DFT results

Task: estimate the r2SCAN+rVV10 result for acetylacetone (enol) adsorbed on bare Cu(111) (coverage 1.14 per nm², intact).
Answer: shortest bond from adsorbate O to surface Cu 2.27 Å, largest-magnitude change in O-H bond length on adsorption (signed) -0.020 Å and largest-magnitude change in C-O bond length on adsorption (signed) 0.017 Å